First-principles data

[harmonic transition-state theory on optB88-vdW//rev-vdW-DF2] reaction HCl* + O* → OH* + Cl* on Si-terminated MnP-type RhSi(011) (axes b < a < c) (remark: the same calculation in rev-vdW-DF2 missed its lab check on barriers): log₁₀(k1/s⁻¹), forward step, per site with θ = 1 for each adsorbed reactant, T = 200 °C = 12.2, log₁₀(k1/s⁻¹), forward step, per site with θ = 1 for each adsorbed reactant, T = 300 °C = 12.3, log₁₀(k1/s⁻¹), forward step, per site with θ = 1 for each adsorbed reactant, T = 400 °C = 12.4, log10 of the site-normalized backward rate constant in s⁻¹ at unit coverages, 300 °C = -6.8
[harmonic transition-state theory on RPBE//rev-vdW-DF2] breakup of the adsorbed Rh(hfac)(CO) complex into surface-bound Rh(CO) and hfac fragments on the rhodium (111) surface, hfac: hexafluoroacetylacetonate: log10 of the forward rate constant in s⁻¹ at 200 °C = 4.2, log10 of the forward rate constant in s⁻¹ at 300 °C = 5.7, log10 of the forward rate constant in s⁻¹ at 400 °C = 6.7, log10 of the site-normalized backward rate constant in s⁻¹ at unit coverages, 300 °C = 7.7
[harmonic transition-state theory on RPBE//rev-vdW-DF2] the reaction HCOO* → CO2* + H* on Ru(10-15): log10 of the forward rate constant in s⁻¹ at 200 °C = 0.4, log10 of the forward rate constant in s⁻¹ at 300 °C = 2.5, log10 of the forward rate constant in s⁻¹ at 400 °C = 4.0, log10 of the site-normalized backward rate constant in s⁻¹ at unit coverages, 300 °C = 5.9
[harmonic transition-state theory on RPBE//rev-vdW-DF2] elementary step CH4* → CH3* + H* at the Al/Ir-terminated (110) surface of IrAl: log10 of the forward rate constant in s⁻¹ at 200 °C = 1.8, log10 of the forward rate constant in s⁻¹ at 300 °C = 3.3, log10 of the forward rate constant in s⁻¹ at 400 °C = 4.4, log10 of the site-normalized backward rate constant in s⁻¹ at unit coverages, 300 °C = 6.1, log₁₀ of the surface reaction probability per collision from the gas phase at 300 °C = -9.9
[harmonic transition-state theory on optB88-vdW//rev-vdW-DF2] the reaction SiBr2Cl* → SiBr2* + Cl* on Si-terminated Mo3Si(110) (remark: the same calculation in rev-vdW-DF2 missed its lab check on barriers): log10 of the forward rate constant in s⁻¹ at 200 °C = 8.3, log10 of the forward rate constant in s⁻¹ at 300 °C = 9.1, log10 of the forward rate constant in s⁻¹ at 400 °C = 9.6, log10 of the site-normalized backward rate constant in s⁻¹ at unit coverages, 300 °C = 11.0
[harmonic transition-state theory on optB88-vdW//rev-vdW-DF2] SiH2Cl2* -> SiHCl2* + H* on PtSi(011) with Si termination, in the b < a < c setting (remark: the same calculation in rev-vdW-DF2 missed its lab check on barriers): log10 of the forward rate constant in s⁻¹ at 200 °C = 8.5, log10 of the forward rate constant in s⁻¹ at 300 °C = 9.1, log10 of the forward rate constant in s⁻¹ at 400 °C = 9.5, log10 of the site-normalized backward rate constant in s⁻¹ at unit coverages, 300 °C = -1.1, log₁₀ of the surface reaction probability per collision from the gas phase at 300 °C = -2.9
[harmonic transition-state theory on r2SCAN+rVV10//rev-vdW-DF2] reaction Cu(hfac)(vtms)* → Cu(vtms)* + hfac* on Cu(111), hfac: hexafluoroacetylacetonate, vtms: vinyltrimethylsilane, SiC5H12 (remark: the same calculation in rev-vdW-DF2 missed its lab check on barriers): log10 of the forward rate constant in s⁻¹ at 200 °C = 11.9, log10 of the forward rate constant in s⁻¹ at 300 °C = 12.1, log10 of the forward rate constant in s⁻¹ at 400 °C = 12.2, log₁₀ of the surface reaction probability per collision from the gas phase at 300 °C = 0.0
[harmonic transition-state theory on r2SCAN+rVV10//rev-vdW-DF2] CHCC* → CH* + C2* on Si-terminated NbSi2(10-12) (remark: the same calculation in rev-vdW-DF2 missed its lab check on barriers; the surface itself rearranges): log10 of the forward rate constant in s⁻¹ at 200 °C = -2.0, log10 of the forward rate constant in s⁻¹ at 300 °C = 0.6, log10 of the forward rate constant in s⁻¹ at 400 °C = 2.4
[harmonic transition-state theory on RPBE//rev-vdW-DF2] the reaction Ti(N(CH3)2)2(HCl)NCl* → Ti(N(CH3)2)2NCl* + HCl* on N/Ti-terminated TiN(100) (remark: the barrier may be far too high, as the path may not begin at the reactant's lowest pose; a reactant or product has no intact minimum): log10 of the forward rate constant in s⁻¹ at 200 °C = 12.0, log10 of the forward rate constant in s⁻¹ at 300 °C = 12.3, log10 of the forward rate constant in s⁻¹ at 400 °C = 12.6
[harmonic transition-state theory on rev-vdW-DF2] decomposition of adsorbed CHCCHC to adsorbed CCHC and adsorbed CH on the Ir(111) surface (remark: this method missed its lab check on barriers; a much lower path may exist): log10 of the forward rate constant in s⁻¹ at 200 °C = -0.5, log10 of the forward rate constant in s⁻¹ at 300 °C = 1.8, log10 of the forward rate constant in s⁻¹ at 400 °C = 3.4, log10 of the site-normalized backward rate constant in s⁻¹ at unit coverages, 300 °C = 1.0
[harmonic transition-state theory on RPBE//rev-vdW-DF2] reaction Ir(EtCp)* → Ir(cyclo[C(CHCH3)CHCHCHCH])* + H* on Si-terminated IrSi(011) (axes b < a < c) (remark: the barrier may be too low, as DFT didn't follow the whole path): log10 of the forward rate constant in s⁻¹ at 200 °C = 2.1, log10 of the forward rate constant in s⁻¹ at 300 °C = 4.0, log10 of the forward rate constant in s⁻¹ at 400 °C = 5.3, log10 of the site-normalized backward rate constant in s⁻¹ at unit coverages, 300 °C = 5.6
[harmonic transition-state theory on r2SCAN+rVV10//rev-vdW-DF2] the reaction RuCp2* → Ru(cyclo[CCHCHCHCH])(Cp)* + H* on Al-terminated RuAl(100) (remark: the same calculation in rev-vdW-DF2 missed its lab check on barriers; the barrier may be too low, as DFT didn't follow the whole path): log10 of the forward rate constant in s⁻¹ at 200 °C = 2.7, log10 of the forward rate constant in s⁻¹ at 300 °C = 4.4, log10 of the forward rate constant in s⁻¹ at 400 °C = 5.6, log10 of the site-normalized backward rate constant in s⁻¹ at unit coverages, 300 °C = -6.9, log₁₀ of the surface reaction probability per collision from the gas phase at 300 °C = -6.6
[harmonic transition-state theory on rev-vdW-DF2] reaction TaCp(CO)2* → TaCp(CO)* + CO* on Al-terminated Al3Ta(110) (remark: this method missed its lab check on barriers): log10 of the forward rate constant in s⁻¹ at 200 °C = 7.1, log10 of the forward rate constant in s⁻¹ at 300 °C = 8.1, log10 of the forward rate constant in s⁻¹ at 400 °C = 8.9, log10 of the site-normalized backward rate constant in s⁻¹ at unit coverages, 300 °C = 9.0
[harmonic transition-state theory on optB88-vdW//rev-vdW-DF2] H scission step SiH3OC(CH3)(CHC(CH3)(O))* → SiH2OC(CH3)(CHC(CH3)(O))* + H* on the Si termination of NiSi2(111) (remark: the same calculation in rev-vdW-DF2 missed its lab check on barriers; a lower, chelated state may have been missed): log10 of the forward rate constant in s⁻¹ at 200 °C = 3.8, log10 of the forward rate constant in s⁻¹ at 300 °C = 5.2, log10 of the forward rate constant in s⁻¹ at 400 °C = 6.3
[harmonic transition-state theory on RPBE//rev-vdW-DF2] the reaction MoO2Br2* → MoO2Br* + Br* on Mo(110) precovered with 14.3 Zn per nm², 1.12 nm² cell (remark: the barrier may be far too high, as the path may not begin at the reactant's lowest pose; DFT didn't follow the whole path; may be too fast, as any rise to the separated fragments isn't counted): log10 of the forward rate constant in s⁻¹ at 200 °C = 10.0, log10 of the forward rate constant in s⁻¹ at 300 °C = 10.5, log10 of the forward rate constant in s⁻¹ at 400 °C = 10.8, log₁₀ of the surface reaction probability per collision from the gas phase at 300 °C = -7.8
[harmonic transition-state theory on r2SCAN+rVV10//rev-vdW-DF2] F loss from SiF2* to give SiF* and F* on Si-terminated C49-TiSi2(021) (a axis shortest, b axis longest) (remark: the same calculation in rev-vdW-DF2 missed its lab check on barriers): log10 of the forward rate constant in s⁻¹ at 200 °C = 2.9, log10 of the forward rate constant in s⁻¹ at 300 °C = 4.6, log10 of the forward rate constant in s⁻¹ at 400 °C = 5.9, log10 of the site-normalized backward rate constant in s⁻¹ at unit coverages, 300 °C = 3.8, log₁₀ of the surface reaction probability per collision from the gas phase at 300 °C = 0.0
[harmonic transition-state theory on rev-vdW-DF2] reaction AlH(Me-amd)* → Al(Me-amd)* + H* on Co(0001), Me-amd: N,N'-dimethylacetamidinate (remark: this method missed its lab check on barriers): log10 of the forward rate constant in s⁻¹ at 200 °C = 3.7, log10 of the forward rate constant in s⁻¹ at 300 °C = 5.0, log10 of the forward rate constant in s⁻¹ at 400 °C = 6.0, log10 of the site-normalized backward rate constant in s⁻¹ at unit coverages, 300 °C = 4.2
[harmonic transition-state theory on optB88-vdW//rev-vdW-DF2] reaction Co(CH3CH(CH2)CH3)(tmeda)Cl* + H* → Co(tmeda)Cl* + CH3CH(CH3)CH3* on Al/Co-terminated CoAl(110), tmeda: tetramethylethylenediamine (remark: the same calculation in rev-vdW-DF2 missed its lab check on barriers; a bond is so stretched that an adsorbate may be little more than its pieces; the barrier may be far too high, as the path may not begin at the reactant's lowest pose; the path may not begin at the reactant's pose; further bonds break past the saddle): log₁₀(k1/s⁻¹), forward step, per site with θ = 1 for each adsorbed reactant, T = 200 °C = 1.3, log₁₀(k1/s⁻¹), forward step, per site with θ = 1 for each adsorbed reactant, T = 300 °C = 3.4, log₁₀(k1/s⁻¹), forward step, per site with θ = 1 for each adsorbed reactant, T = 400 °C = 4.8
[harmonic transition-state theory on rev-vdW-DF2] the reaction CH2CH* → C2H2* + H* on Co/Si-terminated CoSi(100) (remark: this method missed its lab check on barriers): log10 of the forward rate constant in s⁻¹ at 200 °C = -1.0, log10 of the forward rate constant in s⁻¹ at 300 °C = 1.4, log10 of the forward rate constant in s⁻¹ at 400 °C = 3.2, log10 of the site-normalized backward rate constant in s⁻¹ at unit coverages, 300 °C = 7.6
[harmonic transition-state theory on rev-vdW-DF2] C2H4_ad → CH2CH_ad + H_ad on Al-terminated γ-TiAl (110) (remark: this method missed its lab check on barriers): log10 of the forward rate constant in s⁻¹ at 200 °C = 10.7, log10 of the forward rate constant in s⁻¹ at 300 °C = 11.1, log10 of the forward rate constant in s⁻¹ at 400 °C = 11.4, log10 of the site-normalized backward rate constant in s⁻¹ at unit coverages, 300 °C = 3.7, log₁₀ of the surface reaction probability per collision from the gas phase at 300 °C = -3.3
[harmonic transition-state theory on RPBE//rev-vdW-DF2] the reaction Ta(NH2)Br3* → Ta(NH2)Br2* + Br* on N-terminated ε-TaN(10-11) (remark: no saddle, as the path falls straight to the products): log10 of the forward rate constant in s⁻¹ at 200 °C = 13.0, log10 of the forward rate constant in s⁻¹ at 300 °C = 13.1, log10 of the forward rate constant in s⁻¹ at 400 °C = 13.1, log10 of the site-normalized backward rate constant in s⁻¹ at unit coverages, 300 °C = 5.3
[harmonic transition-state theory on RPBE//rev-vdW-DF2] elementary step SiClN(CH3)2* → SiN(CH3)2* + Cl* at the Ni/Si-terminated (111) surface of NiSi (remark: the surface itself rearranges): log10 of the forward rate constant in s⁻¹ at 200 °C = 5.7, log10 of the forward rate constant in s⁻¹ at 300 °C = 7.0, log10 of the forward rate constant in s⁻¹ at 400 °C = 7.8
[harmonic transition-state theory on r2SCAN+rVV10//rev-vdW-DF2] elementary step Al(C2H5)2I* → Al(C2H5)2* + I* at the Al/Sc-terminated (111) surface of Al3Sc (remark: the same calculation in rev-vdW-DF2 missed its lab check on barriers; an adsorbate has partly split; no saddle, as the path falls straight to the products): log10 of the forward rate constant in s⁻¹ at 200 °C = 11.6, log10 of the forward rate constant in s⁻¹ at 300 °C = 11.7, log10 of the forward rate constant in s⁻¹ at 400 °C = 11.8
[harmonic transition-state theory on optB88-vdW//rev-vdW-DF2] the reaction Ni(tmeda)Cl2* + Al(CH3)2Cl* → Ni(tmeda)Cl* + Al(CH3)2Cl2* on Al/Ni-terminated NiAl(110), tmeda: tetramethylethylenediamine (remark: the same calculation in rev-vdW-DF2 missed its lab check on barriers; the path may rise further; only an estimate, as no saddle converged; further bonds break past the saddle): log₁₀(k1/s⁻¹), forward step, per site with θ = 1 for each adsorbed reactant, T = 200 °C = 4.9, log₁₀(k1/s⁻¹), forward step, per site with θ = 1 for each adsorbed reactant, T = 300 °C = 6.0, log₁₀(k1/s⁻¹), forward step, per site with θ = 1 for each adsorbed reactant, T = 400 °C = 6.8, log10 of the site-normalized backward rate constant in s⁻¹ at unit coverages, 300 °C = -2.0